We ran rev-vdW-DF2 on CH3CHCH adsorbed on the (131) surface of C54-phase TiSi2 with mixed Si/Ti termination (lattice parameters a < b < c) (remark: this method missed its lab check) and found that its formation energy (against CH4(g) and H2(g)) is 1.68 eV.

We ran harmonic transition-state theory on optB88-vdW//rev-vdW-DF2 on the reaction C2H2* + O* → CHC* + OH* on Ru(0001) (remark: the same calculation in rev-vdW-DF2 missed its lab check on barriers) and found that its log10 of the forward rate constant in s⁻¹ (200 °C, per site at unit coverages) is -5.2, its log10 of the forward rate constant in s⁻¹ (300 °C, per site at unit coverages) is -1.9, its log10 of the forward rate constant in s⁻¹ (400 °C, per site at unit coverages) is 0.4 and its log10 of the backward rate constant in s⁻¹ (300 °C, per site at unit coverages) is 3.4.

When amorphous SiOₓ with x = 1.5 (modelled as Si44O66) (over 5 cells of 110 atoms) is calculated with r2SCAN+rVV10 (remark: the glass is a bond-switching model), the density is 2.21 g/cm³.

When single Ga atom on freestanding pristine monolayer 1T-SnS2 is calculated with r2SCAN+rVV10 (remark: not checked against measurements), the barrier to pass through the sheet from its deepest site is 3.64 eV.

When the band of the bend of CH bonded to two C and Hf (mixed with the C-C stretch of CH bonded to two C and Hf; the 3rd highest in wavenumber of 5 such; 2 modes per cell) at the reacting site before the step O-H* + O-Hf(C5H5)(NMe2)2* → (O)2Hf(C5H5)(NMe2)* + HNMe2 (earlier: HfCp(NMe2)3 binds at O-H and loses NMe2 as HNMe2) on a-SiO2 with 4.1 surface OH sites per nm² (1.5 nm² surface cell) is calculated with DFT (PBEsol) (remark: not checked against measurements; one small patch, and a learned potential made the glass; rough, from few k-points), the infrared intensity (per cell, summed over both in-plane directions) is 27 km/mol.

We ran r2SCAN+rVV10 on La substituting for In in In3AlAs4 (space group P-43m, #215) (chemically ordered alloy) and found that its Bader charge of the La atom (defect charge 0) is 1.68 e.

We ran r2SCAN+rVV10 on an antiparallel bilayer of ZrS2 on GaSe in AbbA CbA stacking (sites lettered from the bottom, anions in capitals, strained to a common lattice) (remark: not checked against measurements) and found that its energy relative to AbbA BaC stacking is -11.16 meV per unit cell, its interlayer spacing between the facing atomic planes is 3.126 Å, its electrostatic potential step (vacuum above minus below) is -58.7 mV, its interlayer shear mode of rigid layers is 16.9 cm-1, its interlayer breathing mode of rigid layers is 31.8 cm-1 and its electron transfer from the lower layer to the upper is 1.72 ×10¹² cm⁻².

When P substituting for Al at the Σ5 (310)[001] symmetric tilt grain boundary in L1_2-Al3Sc (one solute per 1.06 nm² of GB, occupying the Al site that is most compressed) is calculated with r2SCAN meta-GGA (remark: not checked against measurements), the segregation energy from a substitutional site in bulk Al3Sc (negative if bound) is -0.97 eV.